DFT results

ZnGe0.625Si0.375P2 (I-42d), statistically disordered mixed crystal
functional: r2SCAN
mean nearest-neighbour Ge–P distance: 2.33 Å
mean nearest-neighbour Si–P distance: 2.26 Å

Mg0.9Zn0.1SiAs2 (I-42d), random alloy
functional: r2SCAN
mean nearest-neighbour Mg–As distance: 2.61 Å
mean nearest-neighbour Zn–As distance: 2.50 Å